XeF2/amorphous SiO2 adsorption system, dried surface with strained, exposed silicon and 1.4 free OH per nm², associative (non-dissociative) adsorption at 0.69 nm⁻² by rev-vdW-DF2//r2SCAN+rVV10 (remark: the same calculation in r2SCAN+rVV10 missed its lab check; one small patch, and a learned potential made the glass; the surface is metastable, as it has a lower form; at best metastable, as a reacted form is lower in r2SCAN+rVV10) => adsorption energy (negative if bound) -0.77 eV